DFT results

* MgTiIrIn (space group F-43m): r2SCANh calculated minimum vertical band gap 1.771 eV